Compound  Symmetry  System  Method  Remark  M$_{tot}$ per cell [μ_B]  Maximum local spin moment [μ_B]
NaLiSn$_2$Br$_6$  R3  Ga$_\text{Sn}$ defect (site 1 of 2), 1 in 6  PBEsol  doubtful: the moment doesn't fit the electron count, so bands are partly filled on this k-mesh  0.556  0.175